First-principles data

Compound, Space group, Case, lab value, Method, Remark, Result
LiScPt2, "Fm-3m, no. 225", "wavelength: 633, thickness: 10", -, DFT (PBEsol), -, least plasma energy over polarisations 5.86 eV; ratio of the second-greatest to the greatest of the three principal plasma energies 1; reflectance at 633 nm 74 %; plasmonic quality −ε1/ε2 at 633 nm 1.23; lightness L* 85; redness a* -2
ZrCd, "P4/mmm, no. 123", -, -, DFT (PBEsol), -, net moment 0.00 μB/atom
ThIrBeSi2, "I4mm, no. 107", -, -, rev-vdW-DF2, -, density 9.69 g/cm³; states at Fermi level 0.31 per eV per atom
TlSbS2, "C2/c, no. 15", -, "TlSbS2 (P-1): smallest direct gap 1.69 eV (300 K, reflectivity); TlSbS2 (weissbergite, P-1): density 5.79 g/cm³", HSE06 hybrid DFT, -, calculated least direct gap 2.00 eV; density 5.38 g/cm³; energy above competing phases 15 meV/atom
PtS, "P42/m, no. 84", -, -, r2SCAN+D4, -, mean electron mass 0.66 m_e
Th3Ni3Sb4, I-43d, -, -, r2SCAN+rVV10, -, density 10.28 g/cm³; energy above competing phases -190 meV/atom; cohesive energy 5.51 eV/atom
Hf3Pd4Bi4, "I-42m, no. 121", -, -, r2SCAN with spin-orbit coupling, -, share of the conduction edge's spins on one axis in r2SCAN 50 %; valley splitting of the valence edge in r2SCAN 0.000 meV
NbAs2S2, "R-3m, no. 166", -, -, r2SCAN+D3, -, density 4.85 g/cm³; energy above competing phases 40 meV/atom; states at Fermi level 0.49 per eV per atom
MgZn12, "P6/mmm, no. 191", -, -, r2SCAN meta-GGA, -, volume 15.1 Å³/atom
KNaTi2O5, "Cm, no. 8", -, -, r2SCAN+rVV10, without LO-TO splitting, top optical phonon 898 cm-1
NaNbMoO6, "R3, no. 146", -, -, r2SCANh, -, volume 12.7 Å³/atom
P2Se2S, C2, -, -, r2SCAN+rVV10, -, energy of formation -0.10 eV/atom
CsInO2, "I-42d, no. 122", -, -, r2SCAN+rVV10, -, density 5.66 g/cm³; energy above competing phases 14 meV/atom; cohesive energy 4.01 eV/atom
MoGe, P213, -, -, r2SCAN meta-GGA, -, net moment 0.00 μB/atom
CdGe5Te6, Cm, -, -, r2SCAN+rVV10, -, net moment 0.00 μB/atom
KCuAl2SeS3, "Ama2, no. 40", -, -, r2SCAN+rVV10, -, net moment 0.00 μB/atom
Hg4[B3O5(OH)]2·H2O, P1, -, -, r2SCAN meta-GGA, -, calculated band gap 3.89 eV
Li3GeSb3Te7, "R3, no. 146", -, -, HSE06 hybrid DFT, -, calculated least direct gap 1.05 eV
In2Zr(BO3)2, "R-3, no. 148", -, -, r2SCAN meta-GGA, -, mean electron mass 0.84 m_e
Li4PdBi5, P4/mmm, -, -, r2SCAN+rVV10, -, highest plasma frequency of any direction 8.26 eV; difference between the highest and the lowest plasma frequency 5.61 eV
NaCdSb3O6, "P3, no. 143", -, -, r2SCAN meta-GGA, -, density 4.53 g/cm³; energy above competing phases 215 meV/atom; cohesive energy 3.71 eV/atom
LiInGeTe4, "I-4, no. 82", -, -, "at 0 K, r2SCAN+rVV10", -, largest clamped Pockels coefficient r 11.75 pm/V; largest clamped n³r 310.6 pm/V; clamped n³r over the permittivity along the field in the best direction 27.26 pm/V
POBr9, "P21/m, no. 11", -, -, "an independent-particle absorption spectrum (r2SCAN+D4, shifted to HSE06's gap)", -, electronic permittivity by independent particles 4.11; long-wave birefringence by independent particles 0.587; long-wave refractive index by independent particles 2.03; Abbe number 7.4; calculated height of the onset of absorption above the band gap 0.11 eV
SrCu3Te3, "R3m, no. 160", -, -, r2SCAN meta-GGA, -, density 6.19 g/cm³; energy above competing phases 83 meV/atom; cohesive energy 3.46 eV/atom; states at Fermi level 0.42 per eV per atom